Computed values

DFT-PBEsol run on α-LiFeO2-type lithium indium oxide, (110) surface, 7.7 Å film finished: E_vac − E_CBM = 3.78 eV
DFT-PBEsol run on rock-salt SrS (Fm-3m), (001) surface, 9.0 Å film finished: E_vac − E_CBM = 2.15 eV
r²SCAN+D3(BJ) run on Mo₃Se₅Te (Cm), sheet, 1 layer (remark: doubtful) finished: E_vac − E_CBM = 3.76 eV
DFT-r2SCAN run on B1 rubidium fluoride, (001) surface, 17.2 Å film finished: E_vac − E_CBM = 0.34 eV
r²SCAN+D3(BJ) run on ordered In₀.₂₅Ga₀.₂₅Al₀.₅N (I4̄), (100) surface, 11.3 Å film finished: E_vac − E_CBM = 4.42 eV
HSE06@PBE run on BiSb₃Se₆, sheet finished: E_vac − E_CBM = 4.67 eV
DFT-PBE run on ordered Cd₀.₂₅Zn₀.₇₅S₀.₅Se₀.₅ (P3m1), (112̄0) surface, 8.0 Å film finished: E_vac − E_CBM = 3.97 eV
HSE06@PBE run on 3C-aluminum nitride, (110) surface, 4.6 Å film finished: E_vac − E_CBM = 3.27 eV [experiment: AlN (P63mc): electron affinity = 1.9 eV]
DFT-HSE06 run on tetragonal silver indium selenide, (110) surface, 6.6 Å film finished: E_vac − E_CBM = 4.07 eV
DFT-r2SCAN run on KAgSiO3 (C2/c), (001) surface, 7.5 Å film finished: E_vac − E_CBM = 2.67 eV
DFT-r2SCAN run on Ga₂Al₂GeO₈ (C2/m), (001) surface, 7.6 Å film finished: E_vac − E_CBM = 4.98 eV
HSE06@PBE run on Y₂O₃ (yttrium oxide) (R3̄c), (0001) surface, 7.6 Å film finished: E_vac − E_CBM = 1.10 eV [experiment: Y2O3 (Ia-3): electron affinity = 1.84 eV]